{"compound": "reaction Ru(C6H6)(tmm)* → Ru(tmm)* + C6H6* on Ru(0001) precovered with 10.1 H per nm²", "system": "1.59 nm² cell, tmm: trimethylenemethane", "method": "optB88-vdW//rev-vdW-DF2", "remark": "the same calculation in rev-vdW-DF2 missed its lab check on clean surfaces' barriers; the search may have missed a lower arrangement of the layer; any barrier to entering the layer is left out; DFT didn't follow the whole path", "transition-state energy relative to the gas-phase reactant [eV]": -0.41}
{"compound": "transfer of one hydrogen atom from CH3CH(CH3)OH* to the surface, leaving CH3C(CH3)OH*, on Mo(110) initially covered with 2.3 Cp rings/nm²", "system": "cell cross-section 1.75 nm^2", "method": "r2SCAN+rVV10//rev-vdW-DF2", "remark": "the same calculation in rev-vdW-DF2 missed its lab check on clean surfaces' barriers; any barrier to entering the layer is left out", "transition-state energy relative to the gas-phase reactant [eV]": 0.07}
{"compound": "reaction Al(hfac)(CH3)2* → Al(hfac)(CH3)* + CH3* on Rh(100)", "system": "hfac: hexafluoroacetylacetonate", "method": "RPBE//rev-vdW-DF2", "transition-state energy relative to the gas-phase reactant [eV]": 0.21}